Calculated properties

We ran a calculation of masses (PBEsol's bands fitted to HSE06's, with spin-orbit coupling) on CsGeIBr2 (Amm2) (carriers: electrons) and found that its least vertical distance from the electrons' band to the next, near its edge, in HSE06 is 0.28 eV.
We ran a calculation of masses (PBEsol's bands fitted to HSE06's, without spin-orbit coupling) on orthorhombic MgSiN2 (Pna21) (carriers: electrons) and found that its least vertical distance from the electrons' band to the next, near its edge, in HSE06 is 1.06 eV.
When RhSbSe (P2_13) (carriers: electrons) is calculated with a calculation of masses (PBEsol's bands fitted to HSE06's, with spin-orbit coupling), the least vertical distance from the electrons' band to the next, near its edge, in HSE06 is 0.00 eV.
When inverse spinel zinc orthostannate (Imma) is calculated with hybrid DFT (HSE06) (remark: or more), the least vertical distance from the electrons' band to the next, near its edge, in HSE06 is 3.00 eV.